Computed values

1. N dangling bond (backed by three Ga) with O in place of the N near the interface of Al2O3 on Al0.25Ga0.75N(0001), at a depth of 1.2 Å in Al<sub>0.25</sub>Ga<sub>0.75</sub>N, measured from interface 2 between its N face (000-1) and Al<sub>2</sub>O<sub>3</sub>: HISS (remark: one site in one model; not checked against measurements) passivation reaction energy (negative if exothermic) exchanging atoms with O2 molecules and N2 molecules (Fermi level at mid-gap of Al0.25Ga0.75N) -4.17 eV